Calculations on reidite (zirconium(IV) silicate) (space group I41/a) with DFT-HSE06 yield a theoretical lowest direct band-gap energy E_dir of 6.154 eV and a hole conductivity effective mass (directional harmonic mean) of 1.499 m_e.
Calculations on AuSb3O6 (space group P2/m) (at 5 GPa) with DFT-HSE06 yield a theoretical lowest direct band-gap energy E_dir of 1.748 eV.
With DFT-HSE06, we obtain for HfO (space group P-62m) (-3% uniaxial strain along [11-20]) a theoretical lowest direct band-gap energy E_dir of 0.531 eV, a strain-induced change in total energy of 12.61 meV atom⁻¹ and a tension-positive uniaxial stress of -10.82 GPa.
Calculations on Ge4RuP4 (space group P1) (under uniaxial strain of -2.25% in the [100] direction, other dimensions fixed) with DFT-PBEsol yield a theoretical lowest direct band-gap energy E_dir of 1.068 eV.